DFT results

Crystal  Symmetry  System  Functional  Remark  Result
HfTa5C6  P-3m1  neutral Hf-on-Ta antisite (site 2 of 3), 48-atom cell  PBEsol  -  electronic density of states near the Fermi level (within about 0.4 eV) 0.298 states/eV per atom
(0001) tricopper silicide surface  P63/mmc, No. 194  thickness t = 4.1 Å  PBEsol  -  surface energy per unit area 1.34 J m⁻²
(001) CoRh2Ir8 surface  C2/m, No. 12  thickness t = 5.8 Å  BLYP  -  electronic density of states near the Fermi level (within about 0.2 eV) 1.878 states/eV per atom; spin polarization ratio near the Fermi energy 14.48 %; maximum local spin moment 1.226 μB
PdSnSe3  C2/m  Al substituting for Pd, 1 in 6  PBEsol  doubtful: it includes the strain energy of another functional's geometry  substitutional energy -0.31 eV